Simulation summary

formula	symmetry	functional	remark	Ti₂C–Ta₂C mixing energy (P3̄m1 endmembers as reference) [meV/atom]
Ta₅Ti₃C₄	Cm	optB88-vdW	doubtful: it includes the strain energy of another functional's geometry	-0.060